We ran GGA-PBEsol on ordered In0.5Ga0.5BAs2 (space group Cm) (under 2.5 GPa pressure) and found that its median energy of optical excitations is 3.596 eV.
We ran r²SCAN on GaAu2AsSe4 (space group I-4) (same cell size and shape as Ag2GaAsSe4) and found that its median energy of optical excitations is 2.238 eV.
We ran HSE on the cadmium hafnium fluoride CdHfF6 (space group P4/mmm) (P4/mmm atomic arrangement with 33% mixed pairs) and found that its median energy of optical excitations is 13.79 eV.
When dimagnesium silicate (space group P-3m1) (uniaxial [1-100] strain of -2.25%) is calculated with GGA-PBEsol, the median energy of optical excitations is 11.87 eV, the strain energy is 2.630 meV/atom and the uniaxial stress (+ tensile, − compressive) is -3.463 GPa.
When C2N2O (space group Cmce) is calculated with rVV10, the median energy of optical excitations is 8.216 eV.
When the strontium hafnium platinum oxide Sr2HfPtO6 (space group Fm-3m) is calculated with GGA-PBEsol, the median energy of optical excitations is 7.032 eV.
We ran GGA-PBEsol on Sr2MgAsPO8 (space group R3m) and found that its median energy of optical excitations is 10.38 eV.
When HfTiGe2O8 (space group I-4) is calculated with vdW-DF2, the median energy of optical excitations is 6.127 eV.